dissociation equilibrium [Ce(C<sub>4</sub>H<sub>4</sub>O<sub>6</sub>)(H<sub>2</sub>O)<sub>6</sub>]²⁺ ⇄ H⁺ + [Ce(C<sub>4</sub>H<sub>4</sub>O<sub>6</sub>)(OH)(H<sub>2</sub>O)<sub>4</sub>]⁺ + H<sub>2</sub>O in aqueous medium, ligand, in any protonation state: L-tartrate by r2SCAN-D4/SMD//B3LYP-D4 with 12 explicit outer waters (remark: the same calculation in ωB97M-V/SMD missed its lab check; the method's mean absolute error on like measurements is 2.6 log units) -> negative base-10 logarithm of the acid dissociation constant at 25 °C -0.1
substrate-free Hf<sub>0.5</sub>Zr<sub>0.5</sub>O<sub>2</sub> film 6 cation layers thick, cut parallel to the (001) plane of the monoclinic P21/c crystal, planes alternating Hf and Zr, 2×1 in-plane supercell, unpassivated, 2 Gd substituting Hf plus 1 O vacancy per 53 Å² surface cell, dopants mid-film by r2SCAN+rVV10 (remark: not checked against measurements) -> dopant formation energy with bixbyite Gd<sub>2</sub>O<sub>3</sub> as source and monoclinic HfO<sub>2</sub> as sink 0.467 eV per Gd
amorphous Ga-Zn-O with Ga:Zn = 5:1, H atom (of a hydroxyl; nearest O at 0.973 and 2.38 Å; its O has Ga at 1.89 Å (which has 4 O), Ga at 1.89 Å (3 O)) at an O vacancy holding two H (charge +2; as one H on metal and a hydroxyl; the missing O was bonded to 3 Ga; nearest metals Ga at 1.8 Å, Ga at 2.0 Å, Ga at 2.2 Å, Ga at 3.1 Å and Zn at 3.6 Å) by r²SCAN (remark: such values missed their lab check, which had only other elements; a learned potential made the glass) -> electric quadrupole coupling constant C_Q of the ²H nucleus 0.275 MHz, quadrupole asymmetry parameter η 0.10
perovskite BaSnO3, (110) film at 0% biaxial strain, space group Pm-3m, pseudocubic axes a ≤ b by r2SCAN+rVV10 (remark: this method missed its lab check; r2SCAN+rVV10 missed a lab check of how strain shifts anatase's soft mode) -> a-axis soft-mode contribution normalized to the a-axis ionic dielectric constant 0.33, soft-mode fraction of the ionic dielectric constant along b 0.33